First-principles data

compound, symmetry, case, theory, remark, substitution energy [eV]
InBP2, R3m, "silicon-for-phosphorus substitution (4-fold site), on 1 of 14 sublattice sites", PET-MAD-S 1.6 (machine-learned potential), -, 1.53
ordered Sn0.2Si0.8C, P3m1, "gallium-for-silicon substitution (site 4 of 4), on 1 of 16 sublattice sites", GGA-PBEsol, -, 1.82
Ti2CN, R-3m, "oxygen-for-carbon substitution, on 1 of 7 sublattice sites", vdW-DF-cx, doubtful: it includes the strain energy of another functional's geometry, -4.04
In3GaSe3S, P3m1, "I substituting for Se (site 1 of 3), 1 in 12", PET-OMat-S+D3(BJ) (machine-learned potential), -, 0.47
vacancy-ordered double perovskite Cs2SnI6, -, "gallium-for-tin substitution, on 1 of 4 sublattice sites", PET-MAD-S 1.6 (machine-learned potential), -, 0.66
AuLaO2, P63/mmc, "Hg substituting for La, 1 in 8", PET-OMat-S+D3(BJ) (machine-learned potential), -, 8.93
bcc Mo, -, "nickel on a lattice site, on 1 of 32 sublattice sites", PET-OMat-S (machine-learned potential), -, 0.82
ordered K0.5Na0.5I, R-3m, "chlorine-for-iodine substitution, on 1 of 14 sublattice sites", PET-OMat-S (machine-learned potential), -, -0.89